Simulation summary

a-InGaZnO$_{4}$ cooled at a rate of 270 × 10¹² K/s, O atom (neighbours Zn at 2.00 Å (which has 4 O), In at 2.04 Å (5 O), Ga at 2.04 Å (5 O), In at 2.33 Å (5 O); 2.92 Å from the defect) at an O vacancy (charge 0; the missing O was bonded to 2 In and 2 Zn; nearest metals Zn at 1.7 Å, In at 1.9 Å, In at 2.1 Å, Zn at 2.6 Å and Zn at 3.2 Å) / r2SCAN meta-GGA (remark: not checked against measurements; a learned potential made the glass; with the core hole its sign may differ) / O 1s binding energy shift without final-state effects, relative to the O average in the defect-free film: -0.14 eV / initial-state ΔBE(O 1s) vs. the same atom without the defect: 0.26 eV